* diamond cubic elemental silicon(001) slab in Fd-3m, No. 227, slab thickness 5.4 Å, H-passivated: HSE06@PBE E_vac − E_VBM 5.80 eV
* GeSiO4 in P-421m, (100) surface, 8.6 Å film: LDA E_vac − E_VBM 8.77 eV
* B2 potassium iodide(110) slab, 9.2 Å thick film: PBE E_vac − E_VBM 4.98 eV [lab value: KI (Fm-3m): ionisation energy = 7.19 eV (photoelectric threshold)]
* β-thorium chloride(110) slab, 14.9 Å thick film: HSE03 E_vac − E_VBM 8.98 eV